Formula, Symmetry, Functional, Remark, Highest-frequency Γ mode without LO–TO splitting [cm⁻¹]
KNO3, R3m, PBEsol, without LO-TO splitting, 1370